Calculated properties

According to rev-vdW-DF2, RuSe4 (C2/m, #12) has a volume per atom of 21 Å³/atom. According to rVV10, C4H9NO4Se (Pc) (at 2 GPa) has a volume per atom of 9 Å³/atom. According to rev-vdW-DF2, Pt5SSe8Te (P3m1, #156) (biaxially strained by +0.75% in the (0001) plane) has a volume per atom of 21 Å³/atom. According to DFT-PBEsol, CuSiBiS (R3m) has a volume per atom of 23 Å³/atom. At the DFT (LDA) level, LiAgBaSe2 (Cmme, #67) shows a volume per atom of 23 Å³/atom. At the DFT-PBEsol level, AuPt6Cr (P4/mmm, #123) (ferromagnetically ordered) shows a volume per atom of 15 Å³/atom. According to DFT-r2SCAN, BaPdF5 (Immm) (-0.5% biaxial strain in the (001) plane) has a volume per atom of 19 Å³/atom. According to PET-MAD-S 1.6 (machine-learned potential), Bi2CoZr3Hf3 (P-62m, #189) (biaxially strained by +0.5% in the (0001) plane) has a volume per atom of 22 Å³/atom.